First-principles data

Task: estimate the PET-MAD-S 1.6 (machine-learned potential) result for Al2GaPAs2 (I-4m2).
Answer: elastic tensor component C44 54.78 GPa, ν_H 0.248, estimated Vickers hardness (empirical correlation) 6.345 GPa, polycrystalline longitudinal sound velocity 5.736 km s⁻¹, polycrystalline transverse sound velocity 3.319 km s⁻¹ and θ_D^el 390.9 K